Simulation summary

crystal, system, method, remark, upper temperature limit of the ALD window (scanned from 50 to 400 °C) [°C]
thermal ALD of Rh on Rh(111) using CpRh(COD) and N2O, "doses: 10 Pa for 2 s then 100 Pa for 10 s, with 5 s purges, cod: 1,5-cyclooctadiene", a mean-field microkinetic model on rev-vdW-DF2 (worse than guessing on published processes), "this model missed its lab check; the model has no sink for the precursor's carbon, so any that stays limits growth; no sign that the precursor is stable; rests on which adsorbates are assumed to crowd each other; the precursor may go on decomposing, so the real window may end far lower; the film may be impure", 400
"HCOOH-based thermal ALD of ruthenium from [Ru(η⁵-2,4-Me2C5H5)2] on Ru(0001)", "doses: 10 Pa for 2 s then 100 Pa for 10 s, with 5 s purges, dmpd: 2,4-dimethylpentadienyl", a mean-field microkinetic model on optB88-vdW//rev-vdW-DF2 (worse than guessing on published processes), "this model missed its lab check; the model has no sink for the precursor's carbon, so any that stays limits growth; no sign that the precursor is stable", 400
"thermal (plasma-free) ALD of Mo on Mo(110), Mo(CH2CHCHCH2)3 + O3 chemistry", "doses: 10 Pa for 2 s then 100 Pa for 10 s, with 5 s purges", a mean-field microkinetic model on RPBE//rev-vdW-DF2 (worse than guessing on published processes), "this model missed its lab check; depends on steps whose barriers are unknown; the precursor already loosens a ligand as it lands; the model has no sink for the precursor's carbon, so any that stays limits growth; no sign that the precursor is stable; saturation is unsure, as dense layers rebuild the surface", 400
Ir thermal ALD process Ir(CH2CHCH2)3/O2/CH3OH on Ir(111), "doses: 10 Pa for 2 s then 100 Pa for 10 s then 100 Pa for 10 s, with 5 s purges", a mean-field microkinetic model on rev-vdW-DF2 (worse than guessing on published processes), "this model missed its lab check; the precursor already loosens a ligand as it lands; the model has no sink for the precursor's carbon, so any that stays limits growth; no sign that the precursor is stable; the precursor may go on decomposing, so the real window may end far lower; the film may be impure; near this end, the outcome rests on a by-product's vapour pressure, which is very unsure", 300